Simulation summary

PBEsol on HSE06 geometries gives a N-on-Al antisite defect in wurtzite AlN (charge -1, spin 1/2, about Cs symmetry, nucleus: Al with 4 N at 1.87 to 2.06 Å, 3.12 Å from the atom with the most spin, mean of 2 alike) a quadrupole coupling eQVzz/h of ²⁷Al of 7.77 MHz and a net spin on the atom (in its Voronoi cell) of 0.016 electrons.